First-principles data

With r2SCAN, we obtain for ordered MgAl0.5Ga1.5GeN4 (Cm) a computed band gap of 0.92 eV.
With HSE06, we obtain for a (100) slab of Al2Hf3 (P4_2/mnm) (7.5 Å thick layer) a computed band gap of 0.00 eV.
Calculations on a (100) slab of MgNiSn2 (Cmmm) (4.6 Å thick layer) with HSE12s yield a computed band gap of 0.00 eV.
With HSE06, we obtain for ordered Mg0.25Zn0.75S0.5Se0.5 (Pmm2) a computed band gap of 2.88 eV.